First-principles data

[HSE06 on r²SCAN geometries] InGaZnO4 in a low-density amorphous state at 5.53 g/cm³, In atom (neighbours O at 2.09, 2.09, 2.12, 2.13 and 2.30 Å; nearest metal Zn at 3.06 Å; 4.6 Å from the defect) at an O vacancy (charge +1; the missing O was bonded to 2 In, 1 Ga and 1 Zn; nearest metals Zn at 1.7 Å, Ga at 1.9 Å, In at 2.3 Å, In at 2.7 Å and Zn at 3.8 Å) (remark: not checked against measurements; a learned potential made the glass; this method's Ga and In couplings were 30 to 70% too small in two measured radicals; the isotropic part lacks core polarization; this form is never the stable one in HSE06): isotropic ¹¹⁵In hyperfine coupling = 56.6 MHz, principal ¹¹⁵In hyperfine value (smallest in size) = 55.3 MHz, principal ¹¹⁵In hyperfine value (middle in size) = 55.8 MHz, principal ¹¹⁵In hyperfine value (largest in size) = 58.8 MHz